Simulation summary

Crystal; Space group; Functional; Result
tetragonal actinium cobalt iron oxide (Ac2CoFeO6); P4/mmm, No. 123; r2SCAN+U; "me* (DOS) 6.4 m_e; CB effective density of states at room temperature 4.1e+20 cm⁻³; splitting between the lowest CB and the next like-spin CB 0.04 eV; mh 0.91 m_e; valence band DOS mass 2.7 m_e; VB effective density of states at room temperature 1.1e+20 cm⁻³"
LaSeF; Pnma; r2SCAN+rVV10; "C11 93.2 GPa; C12 45.1 GPa; C13 70.3 GPa; C22 114 GPa; C23 34.5 GPa; C33 76.6 GPa"
rhombohedral S12TeY6; R-3, No. 148; r²SCAN; "Re(ε) at 633 nm 4.6; imaginary permittivity ε″ at 633 nm 2.8"
rhombohedral Eu6O12Se; R-3, No. 148; r²SCAN; "VB effective density of states at room temperature 5.8e+20 cm⁻³; ΔE to next VB (same spin) 0.01 eV; energy separation between the spin-up and spin-down valence-band maxima 1.12 eV"